Computed values

Crystal & Space group & Theory & Volume [Å3/atom] \\
\hline
WMnAcNaO$_{6}$ & Pc, no. 7 & r²SCAN & 12.8 \\
Pt4InSb3 & P63/mmc & revTPSS & 20.5 \\
Hg$_{2}$CuBS$_{4}$ & I$\bar{4}$, no. 82 & r²SCAN & 19.2 \\
AlTc$_{2}$Si & Fm$\bar{3}$m, no. 225 & r²SCAN & 13.2 \\
Bi$_{2}$Zr$_{3}$P$_{2}$ & R$\bar{3}$m, no. 166 & r2SCAN+D4 & 23.6 \\
Ga$_{3}$Nb$_{2}$Zr$_{3}$ & P6$_{3}$/mcm, no. 193 & r²SCAN & 18.9 \\
NiCo$_{3}$ & Pm$\bar{3}$n, no. 223 & r²SCAN & 10.8 \\
SnIn$_{2}$CdP$_{4}$ & I$\bar{4}$2m, no. 121 & r2SCAN+rVV10 & 25.3 \\
GaCsSiSe$_{4}$ & I$\bar{4}$, no. 82 & r2SCAN+rVV10 & 30.8 \\
Ta$_{2}$Sb$_{3}$S$_{4}$ & P2$_{1}$/m, no. 11 & r2SCAN+D4 & 22.9 \\
Ni$_{3}$Hf & Pm$\bar{3}$m, no. 221 & r²SCAN & 12.6 \\
SnMn$_{3}$YB & P6/mmm, no. 191 & r²SCAN & 15.7 \\